1. W(110) (bare) against a-Si3N4 terminated by NH2 at 4.3 per nm² and NH at 4.3 per nm², initial uptake of (tert-butylimido)tris(dimethylamido)tantalum after the inhibitor (dimethylamino)trimethylsilane (100 Pa; a layer with a one-molecule gap in each cell wherever it stays), precursor pressure of 10 Pa: transition-state theory on rev-vdW-DF2//r2SCAN+rVV10 (no better than guessing on published processes) (remark: this method missed its lab check on sticking probabilities; first steps on ideal surfaces, not a film's selectivity; one patch of a glass that a learned potential made; the limits are for a further step that takes 1 s or no time; the slab has a lower form; this approach missed its lab check on selectivity; uptake on W(110) is rough) lower limit of log10 of the uptake rate on W(110) over that on Si3N4 (150 °C) 0.1, lower limit of log10 of the uptake rate on W(110) over that on Si3N4 (250 °C) -2.8, lower limit of log10 of the uptake rate on W(110) over that on Si3N4 (350 °C) -4.7, upper limit of log10 of the uptake rate on W(110) over that on Si3N4 (150 °C) 3.4, upper limit of log10 of the uptake rate on W(110) over that on Si3N4 (250 °C) 3.8, upper limit of log10 of the uptake rate on W(110) over that on Si3N4 (350 °C) 2.9